DFT results

brannerite-type zinc metavanadate, -1.5% biaxial strain in the (010) plane | r2SCAN (remark: doubtful) | effective mass of electrons: 1.67 m₀
CuCdHgGaTe4 (I-4, tetragonal) | r2SCAN | effective mass of electrons: 0.04 m₀
C7H6Bi2 (P21, monoclinic) | MS0 | theoretical direct gap Eg,dir: 1.439 eV
PdSiSe (Pca21, orthorhombic), on the lattice of PdSiS | r2SCAN | Debye temperature (elastic): 418.8 K
TaVCo3Cu (R3m) | SOGGA11 | volume per atom: 12.9 Å3/atom
4H-silver, -1% uniaxial strain along [0001] | mBEEF (remark: doubtful: the k-mesh, or the interpolation on it, may be too coarse) | strain energy Es: 0.459 meV atom⁻¹ | σ_uniaxial (tensile > 0): -0.960 GPa
Ge2SeS3 (Pmc21, orthorhombic) | PET-OMat-S (machine-learned potential) | volume per atom: 21.2 Å3/atom
NaBaLaBr6 (P3, trigonal), +1% biaxial strain in the (0001) plane | HSE06 | theoretical direct gap Eg,dir: 5.159 eV | strain energy Es: 0.675 meV atom⁻¹ | mean in-plane stress (negative in compression): 0.353 GPa